With PBEsol on r²SCAN geometries, we obtain for interstitial O (in the electrode's outer plane that the polarization points away from; nearest its centre are O at 0.0 Å, W at 1.9 Å and W at 2.0 Å) in a stack of orthorhombic Hf0.5Zr0.5O2 capacitor with W(001) electrodes and 6.0 excess oxygen atoms per nm² (remark: atoms' shifts narrowly missed their lab check; one small model of the interface; the stack has a lower, rebuilt form) a defect-induced W 4f BE shift in the initial-state approximation (one atom, 1.9 Å from the defect center) of 0.73 eV, a defect-induced W 4f BE shift in the initial-state approximation (one atom, 2.0 Å from the defect center) of 0.33 eV, a defect-induced W 4f core-level binding energy shift (initial-state approximation, mean of 2 atoms at 2.1 Å from the defect centre) of 0.45 eV, a defect-induced O 1s BE shift in the initial-state approximation (one atom, 2.5 Å from the defect center) of -0.26 eV, a defect-induced O 1s BE shift in the initial-state approximation (one atom, 2.6 Å from the defect center) of 0.06 eV and a defect-induced O 1s BE shift in the initial-state approximation (one atom, 2.7 Å from the defect center) of -0.05 eV.

Calculations on Al on W's site (in the electrode's outer plane; nearest its centre are Al at 0.0 Å, O at 1.9 Å and W at 2.7 Å) in a stack of a-Al2O3 between two W(110) contacts (6.2 extra O/nm²) with PBEsol on r²SCAN geometries (remark: atoms' shifts narrowly missed their lab check; one small model of the interface; the stack has a lower, rebuilt form; includes a wider rearrangement of the stack) yield a defect-induced W 4f core-level binding energy shift (initial-state approximation, mean of 2 atoms at 3.1 Å from the defect centre) of 0.00 eV, a defect-induced O 1s BE shift in the initial-state approximation (one atom, 3.1 Å from the defect center) of -1.04 eV, a change in W 4f binding energy on introducing the defect (initial-state model, single atom, lower in value of 2 kinds of site 3.2 Å from the defect centre) of -0.36 eV, a defect-induced ΔE_B(W 4f) (initial state, one atom 3.2 Å from the defect center, higher of 2 distinct values there) of 0.07 eV, a defect-induced O 1s BE shift in the initial-state approximation (one atom, 3.3 Å from the defect center) of -0.02 eV and a defect-induced O 1s BE shift in the initial-state approximation (one atom, 3.9 Å from the defect center) of -0.01 eV.